DFT results

Formula  Symmetry  Theory  Average volume per atom [Å3/atom]
Ge3Si  P63mc, #186  r²SCAN  22.1